Simulation summary

Compound; Space group; System; Functional; Remark; E_f,eff (low T, stoichiometric composition) [eV]
PtAl2; Fm-3m; interstitial Al; RPBE + dilute-defect thermodynamics; not checked against measurements; 0.60
Ni3Si; Pm-3m; Si vacancy; RPBE + dilute-defect thermodynamics; "not checked against measurements; it's magnetic in only some functionals"; 1.88